r2SCAN gives Cu12Pd3Rh [P4/mmm] a maximum ρλ over the transport axes of 10.2 ×10⁻¹⁶ Ω m².
r2SCAN gives CoNb [R-3m] a plasma frequency of 2.08 eV, a square root of the mean-square Fermi velocity of 1.62 ×10⁵ m/s, an interconnect figure of merit ρλ of 20.4 ×10⁻¹⁶ Ω m², a smallest principal plasma frequency of 1.53 eV, a ħω_p (max) of 2.30 eV and a resistivity–mean free path product along the best axis of 17.1 ×10⁻¹⁶ Ω m².
r2SCAN gives Au6MgZn12 [R-3] a calculated energy band gap of 0.0 eV.
r2SCAN + spin-orbit coupling gives S4Sb2Sr3Te2 [R-3m] a band gap Eg including spin-orbit coupling (r2SCAN) of 0.83 eV.